Simulation summary

According to HSE, interstitial C near the interface of SiO2 on the polar faces of 4H-SiC (model 3) (1.5 Å into the 4H-SiC from interface 1, the Si face, (0001), of 4H-SiC against SiO2, bonded to 2 C + 1 Si at charge +2, bonded to 1 C + 3 Si at charge -2) (remark: one site in one model; the defect moves or rebonds away from this site; its depth differs with its charge; this method missed its lab check) has a transition level above valence band of amorphous SiO2 (+1/0) of 3.80 eV and a transition level below conduction band of amorphous SiO2 (+1/0) of 3.68 eV.